Task: estimate the revTPSS result for Nb2Ni3Ge (P63/mmc, hexagonal) (remark: the magnetic order is undecided).
Answer: magnetic moment 0.32 μB per atom

Q: What does r2SCAN+rVV10 give for In2GeSe (I-42d)?
A: The shear modulus is 22 GPa and the Young's modulus is 57 GPa.